Pd10AgAu (space group P4/mmm) | HSE (remark: doubtful: it includes the strain energy of another functional's geometry) | formation energy referenced to the P4/mmm phases of Pd₅Au and Pd₅Ag: -3.614 meV atom⁻¹